Computed values

When Pb3(SeO3)2I2 (C2/c) (start: r²SCAN) is calculated with GW (G0W0 from r2SCAN), the theoretical band gap is 4.41 eV.